formula & space group & case & theory & result \\
\hline
ZnInAsSe & Pmn2$_{1}$ & - & DFT (r2SCAN) & ΔH$_{f}$ -0.59 eV/atom \\
BiSc$_{3}$(BO$_{3}$)$_{4}$ & R32 & - & hybrid DFT (HSE06) & V/N 11.0 Å³/atom \\
ScMg$_{5}$ & Cmmm & - & DFT (r2SCAN) & shear elastic modulus 19 GPa; Young's modulus of elasticity 51 GPa \\
alpha-Al2O3 & R-3c & - & hybrid DFT (HSE06) & magnetization M 0.00 Bohr magnetons per atom \\
Sr$_{2}$CuFeO$_{6}$ & P4/mmm & - & DFT (r2SCAN) & B$_{0}$ 158 GPa \\
SrRhPb & Pnma & - & DFT (r2SCAN) & B$_{0}$ 67 GPa \\
Ag1 Te2 Tm1 & P-3m1 & - & r²SCAN+rVV10 & B$_{0}$ 57 GPa \\
Cs$_{2}$GeTe$_{4}$ & Pnma & (101)-oriented surface & DFT (r2SCAN) & adsorption energy of intact CH$_{4}$ (r²SCAN) -0.10 eV \\